DFT results

compound; symmetry; case; functional; remark; result
Cu2InAlO4; P-3m1; +2% biaxial strain in the (10-10) plane, other dimensions held; PET-OMAD-S+D3(BJ) (machine-learned potential); -; "energy relative to the unstrained cell 12.10 meV/atom; mean in-plane stress, positive in tension 8.059 GPa"
chalcopyrite CuTlSe2; -; +1.5% biaxial strain in the (001) plane, other dimensions held; PBE+D3(BJ); -; "energy relative to the unstrained cell 3.997 meV/atom; mean in-plane stress, positive in tension 1.529 GPa"
Y3Ru; Pnma; -2% biaxial strain in the (001) plane; DFT (PBEsol); -; "energy relative to the unstrained cell 7.304 meV/atom; mean in-plane stress, positive in tension -2.249 GPa"
ordered Sn0.2Si0.8C; P3m1; +1.6% biaxial strain in the (0001) plane; PET-OMAD-S (machine-learned potential); -; "energy relative to the unstrained cell 8.282 meV/atom; mean in-plane stress, positive in tension 7.165 GPa"
farringtonite Mg3P2O8; P21/c; +4.5% shear strain between [100] and [010]; PET-MAD-S 1.6 (machine-learned potential); -; "energy relative to the unstrained cell 3.011 meV/atom; shear stress 1.836 GPa"
ordered Sn0.5Si0.5O2; P2; +2.4% biaxial strain in the (100) plane, other dimensions held; rigid-ion Morse (force field); -; "energy relative to the unstrained cell 4.132 meV/atom; mean in-plane stress, positive in tension 1.806 GPa"
Li4AgF5; R-3m; +3% biaxial strain in the (0001) plane; DFT (LDA); -; "energy relative to the unstrained cell 7.728 meV/atom; mean in-plane stress, positive in tension 4.497 GPa"
molybdenum(IV) selenide; -; two-dimensional structure, +2% biaxial strain in its plane; GFN1-xTB (tight binding); -; "energy relative to the unstrained cell 7.515 meV/atom; mean in-plane stress, positive in tension 1.777 N/m"
SbAsF6; Pm; +3.6% shear strain between [100] and [010]; PET-MAD-S 1.6+D3(BJ) (machine-learned potential); doubtful: it relaxed to a cell whose proportions differ from the given one's by over 8%; "energy relative to the unstrained cell 0.502 meV/atom; shear stress 0.269 GPa"
Hf3Si3N8; R3; +1.5% uniaxial strain along [1-100], other dimensions held; CHGNet 0.3.0 (machine-learned potential); -; "energy relative to the unstrained cell 2.269 meV/atom; uniaxial stress, positive in tension 3.834 GPa"
ordered AlP0.6As0.4; R3m; +1% uniaxial strain along [0001]; MACE-MPA-0 (machine-learned potential); -; "energy relative to the unstrained cell 0.946 meV/atom; uniaxial stress, positive in tension 1.398 GPa"
rutile titanium(IV) oxide; P4_2/mnm; -2.4% uniaxial strain along [001], other dimensions held; Buckingham (force field); -; "energy relative to the unstrained cell 8.409 meV/atom; uniaxial stress, positive in tension -11.31 GPa"
AsF5; I4/m; -0.8% biaxial strain in the (001) plane; DFT (LDA); -; "energy relative to the unstrained cell 0.153 meV/atom; mean in-plane stress, positive in tension -0.282 GPa"
YBa2Cu3O7; Pmmm; +2% uniaxial strain along [100]; MACE-MPA-0 (machine-learned potential); -; "energy relative to the unstrained cell 2.486 meV/atom; uniaxial stress, positive in tension 2.875 GPa"
ordered Si0.5Ge0.5; Pm; -3% uniaxial strain along [001]; GFN1-xTB (tight binding); -; "energy relative to the unstrained cell 6.939 meV/atom; uniaxial stress, positive in tension -3.164 GPa"
La2ScInO6; P2_1/c; +2.4% biaxial strain in the (001) plane; MACE-MPA-0 (machine-learned potential); -; "energy relative to the unstrained cell 11.86 meV/atom; mean in-plane stress, positive in tension 5.499 GPa"
TiWO5; Amm2; +0.75% biaxial strain in the (100) plane; MACE-MPA-0 (machine-learned potential); -; "energy relative to the unstrained cell 1.964 meV/atom; mean in-plane stress, positive in tension 3.038 GPa"
FePTe3; -; two-dimensional structure, +2% uniaxial strain in its plane, at right angles to a shortest lattice vector; DFT (LDA); -; "energy relative to the unstrained cell 3.094 meV/atom; uniaxial stress, positive in tension 1.298 N/m; density of states within about 0.2 eV of the Fermi level 0.498 states/eV per atom"
ordered SnSe0.4Te0.6; R-3m; +1.2% uniaxial strain along [0001]; DFT (r2SCAN); -; "energy relative to the unstrained cell 0.590 meV/atom; uniaxial stress, positive in tension 0.557 GPa"
FePt2Ni; P4/mmm; +1% biaxial strain in the (110) plane; MACE-MPA-0 (machine-learned potential); -; "energy relative to the unstrained cell 3.061 meV/atom; mean in-plane stress, positive in tension 3.538 GPa"
GeSi2O6; C222; +1.2% biaxial strain in the (001) plane; rigid-ion Morse (force field); -; "energy relative to the unstrained cell 1.731 meV/atom; mean in-plane stress, positive in tension 1.545 GPa"
Sn2SbS2I3; Cmcm; +1% biaxial strain in the (010) plane; rev-vdW-DF2; -; "energy relative to the unstrained cell 1.215 meV/atom; mean in-plane stress, positive in tension 0.664 GPa"
tetragonal diplatinum silicide; -; +2.4% biaxial strain in the (110) plane; MACE-MPA-0 (machine-learned potential); doubtful; "energy relative to the unstrained cell 11.81 meV/atom; mean in-plane stress, positive in tension 5.189 GPa"
Y9Sc2InN12; C2/m; +3% uniaxial strain along [001], other dimensions held; PET-OMat-S (machine-learned potential); -; "energy relative to the unstrained cell 12.16 meV/atom; uniaxial stress, positive in tension 9.154 GPa"
WSSe; -; two-dimensional structure, +2% biaxial strain in its plane; Stillinger-Weber (force field); -; "energy relative to the unstrained cell 10.81 meV/atom; mean in-plane stress, positive in tension 2.785 N/m"
B2NAs; P-4m2; +1% biaxial strain in the (110) plane, other dimensions held; DFT (r2SCAN); -; "energy relative to the unstrained cell 2.918 meV/atom; mean in-plane stress, positive in tension 5.105 GPa"
antiperovskite Ca3SnO; Pm-3m; +1.5% uniaxial strain along [001]; CHGNet 0.3.0+D3(BJ) (machine-learned potential); -; "energy relative to the unstrained cell 0.633 meV/atom; uniaxial stress, positive in tension 0.652 GPa"
Fe6PtNi; P4/mmm; -1% biaxial strain in the (001) plane; PET-OMat-S (machine-learned potential); doubtful: it relaxed to a cell whose proportions differ from the given one's by over 8%; "energy relative to the unstrained cell 0.617 meV/atom; mean in-plane stress, positive in tension -0.801 GPa"
Ge9Si; I-4m2; +1.2% shear strain between [001] and [100]; Tersoff (force field); -; "energy relative to the unstrained cell 0.676 meV/atom; shear stress 0.808 GPa"
Sc2GaAlN4; Cm; -4.5% biaxial strain in the (001) plane; CHGNet 0.3.0 (machine-learned potential); -; "energy relative to the unstrained cell 35.49 meV/atom; mean in-plane stress, positive in tension -8.986 GPa"
Ta3Nb3As2P4; Cm; -3% biaxial strain in the (001) plane, other dimensions held; PET-OMAD-S (machine-learned potential); -; "energy relative to the unstrained cell 38.57 meV/atom; mean in-plane stress, positive in tension -13.88 GPa"
In2GaAsSb2; Pmn2_1; +2.4% uniaxial strain along [100], other dimensions held; DFT (r2SCAN); -; "energy relative to the unstrained cell 4.680 meV/atom; uniaxial stress, positive in tension 2.011 GPa"